First-principles data

transition-state theory on HSE06-D3(BJ)//r2SCAN+rVV10 gives the reaction H* + H* → H2(g) (recombinative desorption) at the two atoms of one dimer (Si-H and Si-H) on H-terminated Si(001)-(2×1) with one subsurface Ga atom directly below the reaction site (2.36 nm² cell) (remark: r2SCAN+rVV10 missed its lab check on barriers; its electronic state is in doubt) a log10 of the rate constant of crossing the barrier in s⁻¹ (400 °C) of -0.1, a log10 of the rate constant of crossing the barrier in s⁻¹ (600 °C) of 3.0, a log10 of the rate constant of crossing the barrier in s⁻¹ (800 °C) of 4.9 and a log10 of the rate constant of crossing the barrier in s⁻¹ (1000 °C) of 6.2.